Computed values

| Formula | Space group | Method | per-atom electron population of the occupied La(5d) states | EF-referenced center of mass of the occupied La 5d partial DOS [eV] | per-atom electron population of the occupied La(4f) states | EF-referenced center of mass of the occupied La 4f partial DOS [eV] | per-atom electron population of the occupied Cu(3d) states | EF-referenced center of mass of the occupied Cu 3d partial DOS [eV] |
|---|---|---|---|---|---|---|---|---|
| AlCuLa₆ | I4/mmm, tetragonal | r2SCAN | 2.3 | -1.11 | 0.1 | -0.76 | 9.7 | -2.75 |